{"formula": "Si nitride Si-N scission by H₃PO₄ (Si(NH₂)₃-NH₂ cluster, aqueous phase)", "case": "4 further explicit waters, etchant at 1 mol/L, an alternative to the lowest path found, associative path", "xc": "PBE0-D3(BJ)/SMD//B3LYP-D4", "remark": "this method missed its lab check; rough, as a constrained structure stands in for a saddle; ωB97M-V's Si-N barriers are far below those from measured etch rates", "Gibbs energy barrier at 25 °C (largest rise from the reactants or any minimum reached first) [kJ/mol]": 52.6}
{"formula": "aqueous-phase F⁻ attack that cleaves the Si–N bond of the SiN_x model cluster Si(NH₂)F₂-N(SiH₃)₂", "case": "3 further explicit waters, etchant at 1 mol/L, a second alternative to the lowest path found, associative path", "xc": "ωB97M-V/SMD//B3LYP-D4", "remark": "this method missed its lab check; ωB97M-V's Si-N barriers are far below those from measured etch rates", "Gibbs energy barrier at 25 °C (largest rise from the reactants or any minimum reached first) [kJ/mol]": 71.2}
{"formula": "the aqueous cleavage of the B-O bond of BF2-OSi(OH)3 (a cluster model of borosilicate glass) by water (helped by NH3)", "case": "3 further explicit waters, etchant at 1 mol/L, associative path", "xc": "LC-ωPBE-D3(BJ)/SMD//B3LYP-D4", "remark": "this method missed its lab check; rough, as its top isn't a saddle", "Gibbs energy barrier at 25 °C (largest rise from the reactants or any minimum reached first) [kJ/mol]": 87.1, "log10 of the Eyring rate per bond in s⁻¹ (25 °C, 1 mol/L of etchant)": -2.5}
{"formula": "neutral Si–O bond hydrolysis in Si(OH)₂F–OSiH₃ (SiO₂ cluster model) in water", "case": "4 further explicit waters, in pure water, an alternative to the lowest path found, associative path", "xc": "ωB97M-V/C-PCM//B3LYP-D4", "remark": "this method missed its lab check", "Gibbs energy barrier at 25 °C (largest rise from the reactants or any minimum reached first) [kJ/mol]": 59.3}
{"formula": "Si–Si bond rupture in aqueous medium with HF₂⁻ as the etching species (silicon represented by the cluster SiH₂(SiH₃)–SiH₃)", "case": "no further explicit waters, etchant at 1 mol/L, an alternative to the lowest path found, direct path with no adduct", "xc": "DLPNO-CCSD(T)/CBS//B3LYP-D4 plus ωB97M-V/SMD solvation", "remark": "this method missed its lab check; with so few waters the barrier may be far off", "Gibbs energy barrier at 25 °C (largest rise from the reactants or any minimum reached first) [kJ/mol]": 82.7}
{"formula": "the aqueous cleavage of the Ge-O bond of Ge(OH)3-OGe(OH)3 (a cluster model of GeO2) by HF", "case": "no further explicit waters, etchant at 1 mol/L, associative path", "xc": "LC-ωPBE-D3(BJ)/SMD//B3LYP-D4", "remark": "this method missed its lab check", "Gibbs energy barrier at 25 °C (largest rise from the reactants or any minimum reached first) [kJ/mol]": 70.7, "log10 of the Eyring rate per bond in s⁻¹ (25 °C, 1 mol/L of etchant)": 0.4}
{"formula": "reaction of HF in water that breaks the Si-O bond of SiH(CH₃)₂-OSiH₃ (cluster model of a silylated oxide or low-k film)", "case": "3 further explicit waters, etchant at 1 mol/L, associative path", "xc": "LC-ωPBE-D3(BJ)/SMD//B3LYP-D4", "remark": "this method missed its lab check", "Gibbs energy barrier at 25 °C (largest rise from the reactants or any minimum reached first) [kJ/mol]": 87.0, "log10 of the Eyring rate per bond in s⁻¹ (25 °C, 1 mol/L of etchant)": -2.4}
{"formula": "aqueous-phase oxidation of GeH₂(SiH₃)-SiH₃ (a model cluster for SiGe) with H₂O₂ at the Ge-Si bond", "case": "4 further explicit waters, etchant at 1 mol/L, multistep oxidation", "xc": "LC-ωPBE-D3(BJ)/SMD//B3LYP-D4", "remark": "this method missed its lab check; ωB97M-V's barriers for Ge and SiGe are far above those from measured etch rates", "Gibbs energy barrier at 25 °C (largest rise from the reactants or any minimum reached first) [kJ/mol]": 134.1, "log10 of the Eyring rate per bond in s⁻¹ (25 °C, 1 mol/L of etchant)": -10.7}